diamond cubic silicon (Fd-3m), S_{Si}-Al_{Si} complex, charge 0, spin 1/2, about Cs symmetry, nucleus: Si with 3 Si at 2.32 Å, with the most spin | r2SCAN on HSE06 geometries (remark: the isotropic part lacks core polarization) | isotropic ²⁹Si hyperfine coupling a: -167 MHz | axial ²⁹Si hyperfine coupling b (A∥ = a + 2b): -40.8 MHz